Computed values

Crystal, Symmetry, System, Method, Remark, Result
wolframite-type magnesium wolframate, -, "Bi dopant on a W site (Bi_W), 1 in 8", LDA, -, net spin moment of the cell 0.999 μB; largest spin moment on one atom 0.223 μB
ordered FrCl0.25Br0.75, "Pm-3m, No. 221", "Se dopant on a Br site (Se_Br), 1 in 12", r²SCAN+D3(BJ)-ATM, -, net spin moment of the cell 1 μB; largest spin moment on one atom 0.857 μB
HgZn3S3Te, R3m, "neutral S vacancy (site 1 of 3), 32-atom cell", OFR2, "doubtful: the moment doesn't fit the electron count, so bands are partly filled on this k-mesh", net spin moment of the cell 1.411 μB; largest spin moment on one atom 0.104 μB
GeSi5, "P-6m2, No. 187", "As dopant on a Si site (As_Si) (site 2 of 5), 1 in 40", PBEsol, doubtful, net spin moment of the cell 0.236 μB; largest spin moment on one atom 0.012 μB
In4Al2P3As3, "P3m1, No. 156", "neutral P on the Al site (P_Al) (site 1 of 2), 48-atom cell", LDA, doubtful, net spin moment of the cell 0.001 μB
InCrBF6, "P1, No. 1", "Cu dopant on a Cr site (Cu_Cr), 1 in 4", PBEsol+U, -, net spin moment of the cell 13 μB; largest spin moment on one atom 3.765 μB
AlPSSe3, "P1, No. 1", "Sb dopant on a S site (Sb_S), 1 in 8", r²SCAN+D4, -, net spin moment of the cell 1 μB; largest spin moment on one atom 0.311 μB
SrGa2Se2Te2, "Cccm, No. 66", "neutral vacant Ga site (Va_Ga), 28-atom cell", PBEsol, doubtful, net spin moment of the cell 0.495 μB; largest spin moment on one atom 0.087 μB
Ga4NP2As, "Pmm2, No. 25", "Si dopant on an As site (Si_As), 1 in 4", WC, doubtful, net spin moment of the cell 0.001 μB; largest spin moment on one atom 0.000 μB
CuSiO3, Pmma, "P substituting for O (2-fold site), 1 in 18", r²SCAN+D3(BJ), not the ground state, net spin moment of the cell 7 μB; largest spin moment on one atom 0.797 μB
cubic dimagnesium germanide, -, "Au dopant on a Mg site (Au_Mg), 1 in 16", mBEEF, "doubtful: the moment doesn't fit the electron count, so bands are partly filled on this k-mesh", net spin moment of the cell 0.778 μB; largest spin moment on one atom 0.063 μB
magnesium aluminium oxide spinel, -, "Cu dopant on a Mg site (Cu_Mg), 25% Cu", HSE06+SOC, -, "net spin moment of the cell 0.949 μB; largest spin moment on one atom 0.768 μB; largest orbital moment on one atom, in size 0.391 μB"
sodium calcium iridium hydride (NaCaIrH6), "F-43m, No. 216", "neutral vacant Ir site (Va_Ir), 72-atom cell", PBEsol, "doubtful: the moment doesn't fit the electron count, so bands are partly filled on this k-mesh", net spin moment of the cell 0.777 μB; largest spin moment on one atom 0.018 μB
indium aluminum arsenide (In2Al5As7), "R3m, No. 160", "Zn dopant on an In site (Zn_In) (site 1 of 2), 1 in 6", r²SCAN+rVV10, doubtful, net spin moment of the cell 0.250 μB; largest spin moment on one atom 0.030 μB
stannite Cu2ZnGeS4, I-42m, "Fe substituting for Ge, 1 in 4", r²SCAN+rVV10, -, net spin moment of the cell 4.011 μB; largest spin moment on one atom 3.544 μB
KClF6, "R-3, No. 148", "Se dopant on a Cl site (Se_Cl), 1 in 4", PBEsol, -, net spin moment of the cell 1 μB; largest spin moment on one atom 0.161 μB
H6PNO4, I-42d, "Si substituting for P, 1 in 4", mBEEF, -, net spin moment of the cell 0.999 μB
rubidium gallium fluoride (Rb3GaF6), "P-1, No. 2", "Co dopant on a Ga site (Co_Ga), 1 in 4", r2SCAN, -, net spin moment of the cell 4 μB; largest spin moment on one atom 3.204 μB
Sr3Ga3Ge2TaO14, P321, "Al substituting for Ge, 1 in 4", PBEsol, -, net spin moment of the cell 1 μB; largest spin moment on one atom 0.317 μB
ordered CdS0.875Se0.125, "Pmm2, No. 25", "Cu dopant on a Cd site (Cu_Cd) (site 2 of 6), 1 in 16", HLE16, -, net spin moment of the cell 0.999 μB; largest spin moment on one atom 0.247 μB
ordered Mg0.5Zn0.5Al2O4, "R3m, No. 160", "neutral vacant Zn site (Va_Zn), 56-atom cell", MS0, -, net spin moment of the cell 2 μB; largest spin moment on one atom 0.267 μB
double perovskite Ca2FeSbO6, -, "neutral Fe on the Ca site (Fe_Ca), 40-atom cell", r²SCAN+rVV10, not the ground state, net spin moment of the cell 24 μB; largest spin moment on one atom 4.047 μB
lanthanum lutetium oxide (La3LuO6), "Pm, No. 6", "N dopant on an O site (N_O) (site 1 of 6), 1 in 18", AM05, -, net spin moment of the cell 1 μB; largest spin moment on one atom 0.484 μB
calcium magnesium sulfide (Ca2MgS3), "P-3m1, No. 164", "Sb dopant on a Mg site (Sb_Mg), 1 in 4", r²SCAN+D3(BJ), "doubtful: the moment doesn't fit the electron count, so bands are partly filled on this k-mesh", net spin moment of the cell 0.703 μB; largest spin moment on one atom 0.228 μB
KPtO6I, P312, "F substituting for O, 1 in 18", r2SCAN, -, net spin moment of the cell 1 μB; largest spin moment on one atom 0.217 μB
Zr3S2Se4, "P3m1, No. 156", "P dopant on a S site (P_S) (site 2 of 2), 25% P", rVV10, doubtful, net spin moment of the cell 0.082 μB; largest spin moment on one atom 0.029 μB
ordered In0.75Ga0.25As0.875Sb0.125, "Cm, No. 8", "neutral Sb on the In site (Sb_In) (site 3 of 6), 48-atom cell", HSE06, doubtful, net spin moment of the cell 0.500 μB; largest spin moment on one atom 0.048 μB
chromic iodide, "P-31m, No. 162", "neutral vacant I site (Va_I), 24-atom cell", r²SCAN0, -, net spin moment of the cell 19 μB; largest spin moment on one atom 3.678 μB
InGa3Al3As7, R3m, "neutral Al-on-As antisite (site 3 of 7), 42-atom cell", r2SCAN, "doubtful: the moment doesn't fit the electron count, so bands are partly filled on this k-mesh", net spin moment of the cell 1 μB; largest spin moment on one atom 0.135 μB
Ga4Al3P2As5, "R3m, No. 160", "Fe dopant on a Ga site (Fe_Ga) (site 3 of 4), 1 in 12", r2SCAN, -, net spin moment of the cell 5 μB; largest spin moment on one atom 3.604 μB
orthorhombic perovskite strontium zirconium trioxide, "Pnma, No. 62", "Ta dopant on a Zr site (Ta_Zr), 1 in 8", r²SCAN+D3(BJ), doubtful, net spin moment of the cell 0.259 μB; largest spin moment on one atom 0.052 μB
Ca2HfThBr12, Pmm2, "neutral Br vacancy (site 1 of 8), 32-atom cell", rVV10, doubtful, net spin moment of the cell 0.333 μB; largest spin moment on one atom 0.110 μB